According to r2SCAN on r2SCAN+rVV10 geometries, intact adsorbed NMe3 on clean monoclinic HfO2(-111) slab (coverage 0.76 × 10¹⁴ cm⁻²) has a vacuum level with the adsorbate relative to that of the adsorbate-free surface of -0.73 eV.
At the r2SCAN on r2SCAN+rVV10 geometries level, intact adsorbed CH2 on Cl-terminated Si(100)-(2×1) (one Cl per dimer atom) (coverage 0.85 × 10¹⁴ cm⁻²) (remark: at best metastable, as a reacted form is lower) shows a vacuum level with the adsorbate relative to that of the adsorbate-free surface of -0.47 eV.
At the r2SCAN on r2SCAN+rVV10 geometries level, intact adsorbed GaEt3 on clean MgO(100) (coverage 0.71 × 10¹⁴ cm⁻²) shows a vacuum level with the adsorbate relative to that of the adsorbate-free surface of 0.40 eV.
At the r2SCAN on r2SCAN+rVV10 geometries level, the adsorbed product of the step O-H* + O-WF5* → (O)2WF4* + HF (earlier: WF6 binds at O-H and loses F as HF) on amorphous InGaZnO4 with 6.9 OH per nm² (coverage 0.86 per nm²) (remark: one small patch, and a learned potential made the glass; the surface is metastable, as it has a lower form; the product may have lower forms) shows a vacuum level with the adsorbate relative to that of the adsorbate-free surface of 0.44 eV.
According to r2SCAN on r2SCAN+rVV10 geometries, the adsorbed product of the step Si2Cl6 → SiCl3* + SiCl3* (SiCl3 = trichlorosilyl) on clean InP(110) (coverage 0.68 × 10¹⁴ cm⁻²) (remark: the product may have lower forms) has a vacuum level with the adsorbate relative to that of the adsorbate-free surface of 0.21 eV.
According to r2SCAN on r2SCAN+rVV10 geometries, intact adsorbed HCHO on non-crystalline SiO2 carrying 4.1 OH per nm² of surface (coverage 0.69 × 10¹⁴ cm⁻²) (remark: one small patch, and a learned potential made the glass; the surface is metastable, as it has a lower form; at best metastable, as a reacted form is lower) has a vacuum level with the adsorbate relative to that of the adsorbate-free surface of 0.28 eV.
According to r2SCAN on r2SCAN+rVV10 geometries, intact adsorbed BCl3 on AlN(0001) with 75% OH and 25% H2O on the top-layer Al sites (coverage 1.00 × 10¹⁴ cm⁻²) (remark: the slab has an unscreened polarization field; the surface is metastable, as it has a lower form; a bond of the surface opens) has a vacuum level with the adsorbate relative to that of the adsorbate-free surface of 0.95 eV.
According to r2SCAN on r2SCAN+rVV10 geometries, the adsorbed product of the step O-TiCl3* + H2O → O-TiCl2(OH)* + HCl (earlier: TiCl4 binds at O-H and loses Cl as HCl) on hydroxylated (001) face of anatase-phase TiO2 bearing 4.7 terminal OH groups per square nanometer (coverage 0.78 × 10¹⁴ cm⁻²) (remark: the real surface's full reconstruction is left out; the product may have lower forms) has a vacuum level with the adsorbate relative to that of the adsorbate-free surface of 0.02 eV.
At the r2SCAN on r2SCAN+rVV10 geometries level, reacted TiCl4 (split into Cl3Ti (on In and O) and Cl (on In)) on clean (111) facet of bixbyite-structured In2O3 (coverage 0.56 × 10¹⁴ cm⁻²) (remark: other products may be lower) shows a vacuum level with the adsorbate relative to that of the adsorbate-free surface of 0.74 eV.
According to r2SCAN on r2SCAN+rVV10 geometries, intact adsorbed RuCp2 on clean (10-10) surface of β-Si3N4 (coverage 0.76 × 10¹⁴ cm⁻²) has a vacuum level with the adsorbate relative to that of the adsorbate-free surface of -2.34 eV.
According to r2SCAN on r2SCAN+rVV10 geometries, intact adsorbed pyridine on hydroxylated (0001) surface of wurtzite ZnO with 5.6 bridging OH groups per nm² (coverage 0.92 × 10¹⁴ cm⁻²) (remark: the slab has an unscreened polarization field; a bond of the surface opens) has a vacuum level with the adsorbate relative to that of the adsorbate-free surface of -0.15 eV.
At the r2SCAN on r2SCAN+rVV10 geometries level, reacted atomic O (turned into H2NO (with NH2 from the slab, on Ga)) on (10-10) surface of GaN with one NH2 group bound to each outermost gallium atom and one hydrogen atom to each outermost nitrogen atom (coverage 1.01 × 10¹⁴ cm⁻²) (remark: other products may be lower) shows a vacuum level with the adsorbate relative to that of the adsorbate-free surface of 0.00 eV.
At the r2SCAN on r2SCAN+rVV10 geometries level, the adsorbed product of the step O-H* + InMe3 → O-InMe2* + CH4 on hydroxylated (111) surface of bixbyite-type Y2O3 with a bridging OH coverage of 3.1 nm⁻² (coverage 0.52 × 10¹⁴ cm⁻²) (remark: the product may have lower forms) shows a vacuum level with the adsorbate relative to that of the adsorbate-free surface of 0.31 eV.
According to r2SCAN on r2SCAN+rVV10 geometries, intact adsorbed thiophene on bare Ge(100) in the p(2×2) buckled-dimer reconstruction (coverage 0.78 × 10¹⁴ cm⁻²) has a vacuum level with the adsorbate relative to that of the adsorbate-free surface of -0.28 eV.
At the r2SCAN on r2SCAN+rVV10 geometries level, reacted HfCp(NMe2)3 (split into C9H17HfN2 (on Ge) and C2H6N (on Si)) on (100)-oriented Si0.5Ge0.5 with a bare surface (tilted dimers, p(2×2) superstructure) (coverage 0.82 × 10¹⁴ cm⁻²) (remark: one random arrangement of the alloy; other products may be lower) shows a vacuum level with the adsorbate relative to that of the adsorbate-free surface of -1.30 eV.
At the r2SCAN on r2SCAN+rVV10 geometries level, intact adsorbed HNEtMe on clean (0001)-oriented α-Al2O3 surface (coverage 0.73 × 10¹⁴ cm⁻²) shows a vacuum level with the adsorbate relative to that of the adsorbate-free surface of -0.70 eV.
According to r2SCAN on r2SCAN+rVV10 geometries, intact adsorbed AlCl3 on amorphous Si2N2O with 1.7 NH2, 3.4 OH and 3.4 NH per nm² (coverage 0.85 per nm²) (remark: one small patch, and a learned potential made the glass; the surface is metastable, as it has a lower form; a bond of the surface opens) has a vacuum level with the adsorbate relative to that of the adsorbate-free surface of 1.68 eV.